Simulation summary

SnGe₂F₆ (space group C2/c) was studied in r2SCAN+rVV10, where its shear modulus G equals 5.2 GPa, its Young's modulus (Y) equals 14.0 GPa, its Poisson ratio equals 0.34, its density ρ equals 4.38 g/cm³, its bulk modulus under hydrostatic loading equals 12.9 GPa and its universal anisotropy equals 8.1.